Formula	Symmetry	System	Method	Result
YSc2InN	No. 123	under biaxial strain of +1.5% in the (100) plane	MACE-MPA-0 (machine-learned potential)	volume per atom 19.9 Å³/atom
KSnAs	No. 186	+2% (10-10) biaxial strain, out-of-plane dimension fixed	LDA	hole conductivity effective mass (directional harmonic mean) 0.282 m_0; energy difference ΔE with respect to the unstrained lattice 5.063 meV atom⁻¹; mean in-plane stress σ_∥ (positive = tensile) 1.314 GPa